DFT results

At the DFT-LDA level, VTaNb2N4 [P3m1] (P3m1 site ordering, fraction of unlike pairs = 9%) shows a density of states within about 0.4 eV of the Fermi energy of 0.185 states/eV per atom.